Calculated properties

Calculations on the reaction [C4H7O2]* + MoO2Cl2 → Cl* + [C4H7O2]MoO2Cl* at a full inhibitor layer of butanoic acid (bound by nPrCOOH → C4H7O2* + ½ H2; 5.6 per nm²) on bare TiN(100) (1.78 nm² cell) with optB88-vdW//r2SCAN+rVV10 (remark: not checked against measurements; from a constrained structure, not a true saddle; the constraint may raise the top) yield a TS energy relative to separated reactants of 1.12 eV.
With rev-vdW-DF2//r2SCAN+rVV10, we obtain for the reaction [C6H5O]* + Hf(NMe2)4 → NMe2* + [C6H5O]Hf(NMe2)3* (Hf(NMe2)4 = tetrakis(dimethylamido)hafnium) at a full inhibitor layer of phenol (bound by phenol → C6H5O* + ½ H2; 2.5 per nm²) on bare Ru(0001) (1.57 nm² cell) (remark: not checked against measurements; an unconfirmed saddle) a TS energy relative to separated reactants of 0.89 eV and a barrier height measured from the adsorbed state of 1.64 eV.
Calculations on the reaction C4H7O2* + H2 → nPrCOOH + H* at a full inhibitor layer of butanoic acid (bound by nPrCOOH + OH* → C4H7O2* + H2O; 3.4 per nm²) on amorphous SiO2 with 4.1 OH per nm² (1.45 nm² cell, gas at 10 Pa) with transition-state theory on rev-vdW-DF2//r2SCAN+rVV10 (remark: r2SCAN+rVV10 missed its lab check on layers' densities and losses; a lower path may exist; one patch of a glass that a learned potential made; the loss may only thin the layer; the saddle covers only part of the step; the slab has a lower form) yield a log10 of the net rate per site in s⁻¹ at 150 °C, ignoring competing reactions of -15.3, a log10 of the net rate per site in s⁻¹ at 250 °C, ignoring competing reactions of -12.0, a log10 of the net rate per site in s⁻¹ at 350 °C, ignoring competing reactions of -9.8 and a log10 of the net rate per site in s⁻¹ at 450 °C, ignoring competing reactions of -8.1.
With transition-state theory on rev-vdW-DF2//r2SCAN+rVV10, we obtain for the reaction imidazole* → imidazole at a full inhibitor layer of imidazole (bound by imidazole + OH* → C3H3N2* + H2O; 3.3 per nm²) on a-HfO2 (6.7 OH/nm²) (supercell area of 1.19 nm²) (remark: r2SCAN+rVV10 missed its lab check on layers' densities and losses; no saddle was found; one patch of a glass that a learned potential made; the loss may only thin the layer; with estimated vibrations) a log10 of the net rate per site in s⁻¹ at 150 °C, ignoring competing reactions of -2.6, a log10 of the net rate per site in s⁻¹ at 250 °C, ignoring competing reactions of 1.3, a log10 of the net rate per site in s⁻¹ at 350 °C, ignoring competing reactions of 4.0 and a log10 of the net rate per site in s⁻¹ at 450 °C, ignoring competing reactions of 5.9.
Calculations on the reaction HfCl4 → HfCl3* + Cl* at a full inhibitor layer of phenol (bound by phenol → C6H5O* + ½ H2; 2.7 per nm²), less one molecule per cell, on bare (110) face of tungsten (1.48 nm² periodic slab, gas held at 10 Pa) with transition-state theory on r2SCAN+rVV10 (remark: not checked against measurements; the product can fall back, so it assumes a further step that takes 1 s; with estimated vibrations) yield a log10 of the net rate per site in s⁻¹ at 150 °C, ignoring competing reactions of -5.5, a log10 of the net rate per site in s⁻¹ at 250 °C, ignoring competing reactions of -4.3 and a log10 of the net rate per site in s⁻¹ at 350 °C, ignoring competing reactions of -3.6.